With r²SCAN+rVV10, we obtain for intermetallic Au3SnBi2 in Cmcm a resistivity times mean free path along worst axis of 14.9 ×10⁻¹⁶ Ω m².
Calculations on Ce6WO12 in R-3 with HSE06 hybrid DFT yield a calculated band gap of 0.80 eV.
With HSE06 hybrid DFT, we obtain for PbZrO3 in P21/c a calculated least direct gap of 4.10 eV, a calculated band gap with spin-orbit coupling of 3.81 eV and a calculated least direct gap with spin-orbit coupling of 3.92 eV.
With r2SCAN meta-GGA, we obtain for TiNiSi-type HoPdAl an absorption of a small sphere in water (400 to 700 nm) of 20 μm²/μm³ and an absorption of a small sphere in water (700 to 1350 nm) of 4.5 μm²/μm³.
Calculations on intermetallic Hf6TaSn in Pm-3 with r2SCAN meta-GGA yield a reflectance (450 nm) of 53 %, a reflectance (550 nm) of 56 %, a reflectance (633 nm) of 61 % and a reflectance (650 nm) of 62 %.
Calculations on Rb2CdCr2O8·2H2O in P-1 with r2SCAN meta-GGA yield a gap slope with pressure of -5.3 meV/GPa, a calculated gap slope with log volume of 0.16 eV, a calculated least direct gap slope with log volume of -0.01 eV and a hydrostatic bulk modulus of 30.6 GPa.
Calculations on La4Bi2N2S in C2/m with r²SCAN+rVV10 yield a permittivity at 633 nm (ε1) of 11 and a permittivity at 633 nm (ε2) of 4.1.
With r2SCAN meta-GGA, we obtain for intermetallic Ca4Mg2Zn3 in C2/m an interband ε2 (3 eV) of 4.9 and an interband ε2 (5 eV) of 3.3.
With r²SCAN+rVV10, we obtain for In2Te3 in C2/m an interband ε2 (3 eV) of 16 and an interband ε2 (5 eV) of 9.3.
With r2SCAN meta-GGA, we obtain for Y4Pd2Zn5 in P2/m a volume of 21.1 Å³ per atom.
Calculations on intermetallic FePt9Zn2 in P4/mmm with r2SCAN meta-GGA yield a net moment of 0.00 μB per atom.
With r²SCAN+U, we obtain for the nickel iron chromium oxide NiFeCrO4 in P21 a hole mass (at 2° from c) of 2.9 m_e, a hole mass (along b) of 9.2 m_e and a hole mass (at 2° from the normal to the bc plane) of 23 m_e.